Calculated properties

Crystal; Symmetry; System; Functional; Remark; Result
MoPt3; P63/mmc; -; EAM (force field); -; volume 15.5 Å³ per atom
MgCdSe2 (magnesium cadmium selenide); P4/mmm, tetragonal; -; DFT (r2SCAN); -; formation energy -1.04 eV per atom
Cd3Sn2S3Se2; R3m; at 2 GPa; DFT (PBEsol); -; volume 21.7 Å³ per atom
LuIr4Au intermetallic; F-43m, cubic; -; hybrid DFT (HSE06); -; volume 16.7 Å³ per atom
PbCd2Hg2Se5 (lead cadmium mercury selenide); I-4m2, tetragonal; -; DFT (r2SCAN); -; calculated band gap 0.54 eV
Ga3Al2N2As3; I-4m2, tetragonal; -; DFT (PBEsol); without LO-TO splitting; highest zone-center phonon frequency 482 cm⁻¹
CsAgCdO2 (cesium silver cadmium oxide); C2/m, monoclinic; -; vdW-DF3-opt1; -; calculated band gap 0.90 eV
VCuAs (vanadium copper arsenide); P4/nmm, tetragonal; -; DFT (PBEsol); -; formation energy -0.26 eV per atom